Calculated properties

Q: What does r²SCAN give for Ba4LaBi3O12 (space group Im-3m, no. 229)?
A: The colour CIELAB (L*) is 49, the colour CIELAB (a*) is -4, the colour CIELAB (b*) is 1 and the colour CIELAB (C*) is 4.

Q: What does r²SCAN give for Sc8P3OS4 (space group R-3m, no. 166)?
A: The colour CIELAB (L*) is 51, the colour CIELAB (a*) is 4, the colour CIELAB (b*) is -10 and the colour CIELAB (C*) is 10.

Q: What does r²SCAN give for PdPtCu2 (space group Cmmm)?
A: The colour CIELAB (L*) is 82, the colour CIELAB (a*) is 4, the colour CIELAB (b*) is 4 and the colour CIELAB (C*) is 6.

Task: estimate the r2SCAN+rVV10 result for Nb2NiS5 (space group Cmcm, no. 63).
Answer: colour CIELAB (L*) 70, colour CIELAB (a*) 4, colour CIELAB (b*) 2 and colour CIELAB (C*) 4

Task: estimate the r²SCAN result for TiRh6Ge (space group P4/mmm).
Answer: colour CIELAB (L*) 86, colour CIELAB (a*) 0.00, colour CIELAB (b*) -1 and colour CIELAB (C*) 1

Task: estimate the r²SCAN result for Y2ScAuO (space group P4/mmm, no. 123).
Answer: colour CIELAB (L*) 78, colour CIELAB (a*) -8, colour CIELAB (b*) 8 and colour CIELAB (C*) 11

Q: What does r²SCAN give for Ba4Nb4O11 (space group P4/mmm, no. 123)?
A: The colour CIELAB (L*) is 61, the colour CIELAB (a*) is 17, the colour CIELAB (b*) is 27 and the colour CIELAB (C*) is 32.

Q: What does r²SCAN give for Zr6Zn23B (space group Fm-3m)?
A: The colour CIELAB (L*) is 79, the colour CIELAB (a*) is 1, the colour CIELAB (b*) is 5 and the colour CIELAB (C*) is 5.

Q: What does r2SCAN+rVV10 give for Ca2GaBr (space group P21/m)?
A: The colour CIELAB (L*) is 70, the colour CIELAB (a*) is 0.00, the colour CIELAB (b*) is 3 and the colour CIELAB (C*) is 3.

Q: What does r²SCAN give for La2Pd4AuP3 (space group P-4m2, no. 115)?
A: The colour CIELAB (L*) is 71, the colour CIELAB (a*) is -1, the colour CIELAB (b*) is -3 and the colour CIELAB (C*) is 3.

Q: What does r²SCAN give for Sc6Rh5In (space group Immm)?
A: The colour CIELAB (L*) is 67, the colour CIELAB (a*) is 11, the colour CIELAB (b*) is 8 and the colour CIELAB (C*) is 14.

Task: estimate the r²SCAN result for MnNi3 (space group Pmmn, no. 59).
Answer: colour CIELAB (L*) 80, colour CIELAB (a*) 2, colour CIELAB (b*) 1 and colour CIELAB (C*) 3

Q: What does r²SCAN give for ZrAgSn2 (space group P4/nmm, no. 129)?
A: The colour CIELAB (L*) is 80, the colour CIELAB (a*) is 1, the colour CIELAB (b*) is 4 and the colour CIELAB (C*) is 4.

Q: What does r²SCAN give for Mg3ZnGa (space group C2/m, no. 12)?
A: The colour CIELAB (L*) is 91, the colour CIELAB (a*) is -2, the colour CIELAB (b*) is -1 and the colour CIELAB (C*) is 2.

Task: estimate the r²SCAN result for Y3Ni2Ge2 (space group Immm, no. 71).
Answer: colour CIELAB (L*) 75, colour CIELAB (a*) 4, colour CIELAB (b*) 10 and colour CIELAB (C*) 11

Q: What does r²SCAN give for BaPd4In4 (space group I4/m)?
A: The colour CIELAB (L*) is 73, the colour CIELAB (a*) is 11, the colour CIELAB (b*) is -2 and the colour CIELAB (C*) is 11.

Q: What does r²SCAN give for Tb2FeSi2 (space group C2/m)?
A: The colour CIELAB (L*) is 73, the colour CIELAB (a*) is 1, the colour CIELAB (b*) is 3 and the colour CIELAB (C*) is 3.

Task: estimate the r²SCAN result for YRhInGa4 (space group P4/mmm, no. 123).
Answer: colour CIELAB (L*) 80, colour CIELAB (a*) -2, colour CIELAB (b*) 6 and colour CIELAB (C*) 6

Q: What does r²SCAN give for Nb5GaGe2 (space group I4/mcm, no. 140)?
A: The colour CIELAB (L*) is 78, the colour CIELAB (a*) is 0.00, the colour CIELAB (b*) is 2 and the colour CIELAB (C*) is 2.

Q: What does r²SCAN give for Ba2SrCaAg (space group P4/mmm, no. 123)?
A: The colour CIELAB (L*) is 81, the colour CIELAB (a*) is 3, the colour CIELAB (b*) is 10 and the colour CIELAB (C*) is 11.

Task: estimate the r²SCAN result for AuZn2 (space group Cmcm, no. 63).
Answer: colour CIELAB (L*) 85, colour CIELAB (a*) 3, colour CIELAB (b*) 2 and colour CIELAB (C*) 3

Task: estimate the r²SCAN result for HoMgIn (space group P-62m).
Answer: colour CIELAB (L*) 82, colour CIELAB (a*) -2, colour CIELAB (b*) 3 and colour CIELAB (C*) 4

Q: What does r²SCAN give for Fe3Sn (space group Pm-3m)?
A: The colour CIELAB (L*) is 83, the colour CIELAB (a*) is 0.00, the colour CIELAB (b*) is 13 and the colour CIELAB (C*) is 13.

Q: What does r2SCAN+rVV10 give for BiSbP (space group P-1, no. 2)?
A: The colour CIELAB (L*) is 82, the colour CIELAB (a*) is -2, the colour CIELAB (b*) is -1 and the colour CIELAB (C*) is 2.

Task: estimate the r²SCAN result for Sc2HfZn6 (space group P6/mmm, no. 191).
Answer: colour CIELAB (L*) 75, colour CIELAB (a*) 4, colour CIELAB (b*) 8 and colour CIELAB (C*) 9

Task: estimate the r²SCAN result for HfAgAu2 (space group Pmmn, no. 59).
Answer: colour CIELAB (L*) 77, colour CIELAB (a*) 4, colour CIELAB (b*) 3 and colour CIELAB (C*) 5

Task: estimate the r²SCAN result for MgZn2-type KAu2.
Answer: colour CIELAB (L*) 67, colour CIELAB (a*) -4, colour CIELAB (b*) -11 and colour CIELAB (C*) 12

Q: What does r²SCAN give for Ca3Zn8 (space group Immm, no. 71)?
A: The colour CIELAB (L*) is 90, the colour CIELAB (a*) is 0.00, the colour CIELAB (b*) is 8 and the colour CIELAB (C*) is 8.

Q: What does r²SCAN give for Nb6RuPt (space group Pm-3, no. 200)?
A: The colour CIELAB (L*) is 85, the colour CIELAB (a*) is -1, the colour CIELAB (b*) is 2 and the colour CIELAB (C*) is 3.

Task: estimate the r²SCAN result for Mn4ZnAlC2 (space group P-6m2).
Answer: colour CIELAB (L*) 76, colour CIELAB (a*) -1, colour CIELAB (b*) 4 and colour CIELAB (C*) 4

Task: estimate the r²SCAN result for Rh5AuGa4 (space group P4/mmm).
Answer: colour CIELAB (L*) 77, colour CIELAB (a*) -4, colour CIELAB (b*) 2 and colour CIELAB (C*) 5

Task: estimate the r2SCAN+rVV10 result for La3SeS2 (space group P-3m1, no. 164).
Answer: colour CIELAB (L*) 61, colour CIELAB (a*) 28, colour CIELAB (b*) 15 and colour CIELAB (C*) 31